{"formula": "LiAgZn₂F₈", "sg": "Cmmm, orthorhombic", "xc": "r²SCAN with spin–orbit coupling", "valence-band spin splitting [meV]": 0.00, "valence-band spin-splitting coefficient α [eV Å]": 0.00, "CB spin splitting [meV]": 0.00, "CB spin-splitting coefficient α [eV Å]": 0.00}
{"formula": "SrCu₂Zn₂", "sg": "I4/mmm, tetragonal", "xc": "r2SCAN", "hyperbolic window width [eV]": 0.00, "average interband ε₂ between 800 and 2500 nm": 36}